First-principles data

When the (10-12) face of TiMo2 (P-3m1) is calculated with r2SCAN+rVV10, the vacuum work function is 3.90 eV. When the (131) surface of YGe3 (Cmcm) is calculated with LDA, the vacuum work function is 4.14 eV. We ran r²SCAN on wurtzite-derived manganese germanium nitride and found that its theoretical density is 5.46 g/cm3, its energy relative to the most stable decomposition products is 7 meV/atom and its cohesive energy is 4.57 eV per atom. In experiments on it, the density is 5.15 g/cm³ (MgGeN2 type, orthorhombic, hydrostatic displacement in CCl4). When HfSn3O8 (Pmmm) (temperature: 300) is calculated with Boltzmann equation in r2SCAN, the average lattice thermal conductivity at 300 K (r2SCAN) is 31.7 W m⁻¹ K⁻¹, the minimum over directions of the lattice thermal conductivity κl at 300 K from r2SCAN Boltzmann transport is 24.80 W m⁻¹ K⁻¹, the highest-to-lowest directional ratio of lattice thermal conductivity κl at 300 K obtained by solving the BTE with r2SCAN force constants is 1.79, the mean fractional phonon linewidth at T = 300 K from r²SCAN Boltzmann transport calculations is 0.87 % and the Wigner coherence term as a fraction of the total lattice thermal conductivity at 300 K (r2SCAN, Boltzmann transport) is 1.09 %. We ran DD-r2SCANH with spin-orbit coupling on In5S5Br (Pmn21) and found that its DD-r2SCANH minimum direct gap minus fundamental gap is 0.13 eV. We ran HSE on AgCuAl2Te4 (I-42m) and found that its magnetization M is 0.00 Bohr magnetons per atom. We ran r²SCAN on Gd9Ti6NbO28 (R-3m) and found that its minimum optical phonon frequency at q = 0 is -76 cm^-1. We ran r²SCAN on cubic ruthenium ditelluride and found that its ΔHf is -0.39 eV per atom. Experiment gives it a formation enthalpy of -179 kJ/mol, or -0.618 eV/atom (pyrite type, 298 K). When the (011) face of Re8OsIr (Amm2) is calculated with r²SCAN, the surface formation energy is 3.44 J/m². We ran r²SCAN on CdZn2(CN2)3 (F222) and found that its pressure coefficient of the mean refractive index is 5.01 10⁻³ per GPa, its highest photoelastic stress coefficient is 61.43 per TPa, its max. AOFM for longitudinal acoustic waves is 3.14 10⁻¹⁵ s³/kg and its max. Brillouin FOM (n⁷p²/ρv) is 195.9 10⁻⁹ m² s/kg. We ran r2SCAN+U on Ca2RhVO6 (P21/c) and found that its ΔHf is -2.51 eV per atom. When CsAg2TaTe3Se (Ama2) is calculated with GGA-PBEsol, the elastic shear modulus is 7 GPa and the Young's modulus is 17 GPa.